Computed values

stillwellite-type SrBAsO5 by r2SCAN shifted to the HSE06 gap => refractive index n (λ → ∞) 1.69, optical permittivity ε_opt 2.87, optical constant n at 589 nm 1.71, Δn(λ → ∞) 0.033, birefringence (λ = 589 nm) 0.034, Abbe number 65